Calculated properties

Compound; Symmetry; System; Method; Result
Sc₅Ir₃; P6₃/mcm, no. 193; neutral Sc-on-Ir antisite defect (Sc_Ir), 32-atom host supercell; HSE06; N(E) within ~0.4 eV of EF 0.680 states/eV per atom
Ti₆MoWFe₄; I4/mmm, no. 139; -; r2SCAN; enthalpy of formation -0.11 eV atom⁻¹